Simulation summary

[r2SCAN shifted to the HSE06 gap] Ba4SrHf5O15 in R-3m: refractive index at long wavelengths = 2.00, electronic permittivity = 4.01, refractive index at 589 nm = 2.04, birefringence at long wavelengths = 0.001, birefringence at 589 nm = 0.001, Abbe number = 42
[r2SCAN+U shifted to the HSE06 gap] α-iron(II) molybdate: refractive index at long wavelengths = 2.35, electronic permittivity = 5.51, refractive index at 589 nm = 2.81, birefringence at long wavelengths = 0.057, birefringence at 589 nm = 0.403, onset of direct absorption at 1 per μm = 2.08 eV
[r2SCAN+U shifted to the HSE06 gap] V3O5F in P-1: refractive index at long wavelengths = 2.67, electronic permittivity = 7.11, refractive index at 589 nm = 3.65, birefringence at long wavelengths = 0.449, birefringence at 589 nm = 1.522, onset of direct absorption at 1 per μm = 1.82 eV
[r2SCAN+rVV10 shifted to the HSE06 gap] Mg2GeBr6 in P-31m: refractive index at long wavelengths = 2.05, electronic permittivity = 4.21, refractive index at 589 nm = 2.13, birefringence at long wavelengths = 0.066, birefringence at 589 nm = 0.075, Abbe number = 19
[r2SCAN shifted to the HSE06 gap] HgPuV2O8 in C2/m: refractive index at long wavelengths = 1.98, electronic permittivity = 3.91, refractive index at 589 nm = 2.04, birefringence at long wavelengths = 0.097, birefringence at 589 nm = 0.113, Abbe number = 22
[r2SCAN+rVV10 shifted to the HSE06 gap] CsCuS6 in P-1: refractive index at long wavelengths = 2.34, electronic permittivity = 5.46, refractive index at 589 nm = 2.59, birefringence at long wavelengths = 0.441, birefringence at 589 nm = 0.627, onset of direct absorption at 1 per μm = 2.09 eV
[r2SCAN+U+rVV10 shifted to the HSE06 gap] InCrSnF6 in P3m1: refractive index at long wavelengths = 1.86, electronic permittivity = 3.47, refractive index at 589 nm = 1.93, birefringence at long wavelengths = 0.037, birefringence at 589 nm = 0.034, Abbe number = 15
[r2SCAN+rVV10 shifted to the HSE06 gap] Ca3LaAs3 in P213: refractive index at long wavelengths = 3.14, electronic permittivity = 9.86, refractive index at 589 nm = 4.05, onset of direct absorption at 1 per μm = 1.70 eV, theoretical onset above band gap = 0.03 eV, onset of direct absorption at 10 per μm = 2.15 eV
[r2SCAN+U shifted to the HSE06 gap] Fr2RbMnO4 in Imm2: refractive index at long wavelengths = 1.81, electronic permittivity = 3.27, refractive index at 589 nm = 1.86, birefringence at long wavelengths = 0.013, birefringence at 589 nm = 0.014, Abbe number = 21
[r2SCAN shifted to the HSE06 gap with spin–orbit coupling] Cs3Sr2PbBr9 in P-3m1: refractive index at long wavelengths = 1.77, electronic permittivity = 3.13, refractive index at 589 nm = 1.82, birefringence at long wavelengths = 0.001, birefringence at 589 nm = 0.001, Abbe number = 22
[r2SCAN shifted to the HSE06 gap] K3(AsF6)Cl2 in C2/m: refractive index at long wavelengths = 1.44, electronic permittivity = 2.08, refractive index at 589 nm = 1.45, birefringence at long wavelengths = 0.011, birefringence at 589 nm = 0.012, Abbe number = 60
[r2SCAN shifted to the HSE06 gap] MgAlVS4 in Imma: refractive index at long wavelengths = 2.41, electronic permittivity = 5.82, refractive index at 589 nm = 2.67, birefringence at long wavelengths = 0.248, birefringence at 589 nm = 0.699, onset of direct absorption at 1 per μm = 2.02 eV
[r2SCAN+rVV10 shifted to the HSE06 gap] NaTl3Ce2S6 in C2/m: refractive index at long wavelengths = 2.76, electronic permittivity = 7.61, refractive index at 589 nm = 3.36, birefringence at long wavelengths = 0.067, birefringence at 589 nm = 0.042, onset of direct absorption at 1 per μm = 1.85 eV
[r2SCAN shifted to the HSE06 gap] Ag2F5 in P-1: refractive index at long wavelengths = 2.36, electronic permittivity = 5.58, refractive index at 589 nm = 3.36, birefringence at long wavelengths = 0.741, birefringence at 589 nm = 1.811, onset of direct absorption at 1 per μm = 1.89 eV
[r2SCAN shifted to the HSE06 gap] La2ONCl in C2/m: refractive index at long wavelengths = 2.11, electronic permittivity = 4.43, refractive index at 589 nm = 2.18, birefringence at long wavelengths = 0.162, birefringence at 589 nm = 0.179, Abbe number = 20
[r2SCAN+rVV10 shifted to the HSE06 gap] Ga2SnTe4 in Cccm: refractive index at long wavelengths = 3.70, electronic permittivity = 13.7, refractive index at 589 nm = 4.66, birefringence at long wavelengths = 0.067, birefringence at 589 nm = 1.010, onset of direct absorption at 1 per μm = 1.27 eV
[r2SCAN shifted to the HSE06 gap] La2Bi7O14 in P1: refractive index at long wavelengths = 2.35, electronic permittivity = 5.53, refractive index at 589 nm = 2.17, birefringence at long wavelengths = 0.291, birefringence at 589 nm = 0.378, onset of direct absorption at 1 per μm = 1.26 eV
[r2SCAN shifted to the HSE06 gap] Ac(NO3)2Br in C2/c: refractive index at long wavelengths = 1.77, electronic permittivity = 3.12, refractive index at 589 nm = 1.80, birefringence at long wavelengths = 0.044, birefringence at 589 nm = 0.049, Abbe number = 31
[r2SCAN shifted to the HSE06 gap] LaLuS3 in Cmcm: refractive index at long wavelengths = 2.54, electronic permittivity = 6.43, refractive index at 589 nm = 2.71, birefringence at long wavelengths = 0.065, birefringence at 589 nm = 0.086, onset of direct absorption at 1 per μm = 2.67 eV
[r2SCAN+rVV10 shifted to the HSE06 gap] C12H16N2O4Se in C2: refractive index at long wavelengths = 1.71, electronic permittivity = 2.92, refractive index at 589 nm = 1.74, birefringence at long wavelengths = 0.203, birefringence at 589 nm = 0.226, Abbe number = 30
[r2SCAN+rVV10 shifted to the HSE06 gap] Rb2Li2TeSe in P4mm: refractive index at long wavelengths = 2.05, electronic permittivity = 4.19, refractive index at 589 nm = 2.15, birefringence at long wavelengths = 0.005, birefringence at 589 nm = 0.007, Abbe number = 13
[r2SCAN+rVV10 shifted to the HSE06 gap] C5H9Br3O2 in P2_1/m: refractive index at long wavelengths = 1.71, electronic permittivity = 2.94, refractive index at 589 nm = 1.74, birefringence at long wavelengths = 0.142, birefringence at 589 nm = 0.155, Abbe number = 41
[r2SCAN+rVV10 shifted to the HSE06 gap] C7H19Cl2N3OPtS in Cc: refractive index at long wavelengths = 1.69, electronic permittivity = 2.86, refractive index at 589 nm = 1.72, birefringence at long wavelengths = 0.095, birefringence at 589 nm = 0.108, Abbe number = 32
[r2SCAN+U shifted to the HSE06 gap] Cs2Li2FeO4 in P-1: refractive index at long wavelengths = 1.88, electronic permittivity = 3.54, refractive index at 589 nm = 1.99, birefringence at long wavelengths = 0.154, birefringence at 589 nm = 0.221, onset of direct absorption at 1 per μm = 2.54 eV